DFT results

Ni₃Fe (Fm3̄m, #225) by DFT (LDA) (remark: doubtful: it includes the strain energy of another functional's geometry) => energy difference ΔE with respect to the Pmmn phase 107.3 meV/atom
ordered Hf₀.₅Zr₀.₅O₂ (I4₁/a, #88) by MACE-MPA-0 (machine-learned potential) => energy difference ΔE with respect to the Pmmn phase -0.98 meV/atom